Calculated properties

ZnCs₄As₂ in #166, (112̄0) slab, 15.4 Å thick film / vdW-DF3-opt1 / computed lowest direct band-gap energy E_dir 0.347 eV